Simulation summary

formula	case	functional	remark	result
HCOOH* + Cl* → HCOO* + HCl* on Mo(321) predosed to 7.2 Cl per nm²	cell cross-section 1.11 nm^2	harmonic transition-state theory on r²SCAN+rVV10//rev-vdW-DF2	the same calculation in rev-vdW-DF2 missed its lab check on clean surfaces' barriers; the layer rearranges into a higher form than its reference, and a lower one may exist; the barrier may be too high, as the path starts above the reactants' lowest state	log10 of the forward rate coefficient in s⁻¹ per surface site at 200 °C, for unit coverages of the reactants -7.1; log10 of the forward rate coefficient in s⁻¹ per surface site at 300 °C, for unit coverages of the reactants -3.5; log10 of the forward rate coefficient in s⁻¹ per surface site at 400 °C, for unit coverages of the reactants -0.9
reaction Si2H6(a) + Br(a) → SiH3SiH2(a) + HBr(a) on Si-terminated (112) tetragonal MoSi2 precovered to 6.5 Br per nm²	cell cross-section 1.24 nm^2	harmonic transition-state theory on r²SCAN+rVV10//rev-vdW-DF2	the same calculation in rev-vdW-DF2 missed its lab check on clean surfaces' barriers; the surface itself rearranges; the layer has a lower arrangement that the search missed; the barrier may be too high, as the path starts above the reactants' lowest state; the layer rearranges into a higher form than its reference, and a lower one may exist	log10 of the forward rate coefficient in s⁻¹ per surface site at 200 °C, for unit coverages of the reactants -9.5; log10 of the forward rate coefficient in s⁻¹ per surface site at 300 °C, for unit coverages of the reactants -5.8; log10 of the forward rate coefficient in s⁻¹ per surface site at 400 °C, for unit coverages of the reactants -3.1
reaction Rh(C2H4)2(Cp)* → Rh(C2H4)2* + (Cp)* on Rh(111) precovered with 1.3 (Cp) per nm²	cell cross-section 1.57 nm^2	harmonic transition-state theory on r²SCAN+rVV10//rev-vdW-DF2	the same calculation in rev-vdW-DF2 missed its lab check on clean surfaces' barriers; the path may rise further; only an estimate, as no saddle converged; the slab's lower magnetic state isn't used; may be too fast, as any rise to the separated fragments isn't counted	log10 of the rate constant of the forward reaction in s⁻¹ at 200 °C 7.6; log10 of the rate constant of the forward reaction in s⁻¹ at 300 °C 8.6; log10 of the rate constant of the forward reaction in s⁻¹ at 400 °C 9.3
reaction Ir(C2H4)2(acac)* → Ir(C2H4)(acac)* + C2H4* on Ir(211) precovered with 4.4 Al per nm²	1.82 nm² cell, acac: acetylacetonate	harmonic transition-state theory on r²SCAN+rVV10//rev-vdW-DF2	the same calculation in rev-vdW-DF2 missed its lab check on clean surfaces' barriers; an adsorbed state may be short-lived; DFT didn't follow the whole path; may be too fast, as any rise to the separated fragments isn't counted	log10 of the rate constant of the forward reaction in s⁻¹ at 200 °C 7.0; log10 of the rate constant of the forward reaction in s⁻¹ at 300 °C 8.2; log10 of the rate constant of the forward reaction in s⁻¹ at 400 °C 9.2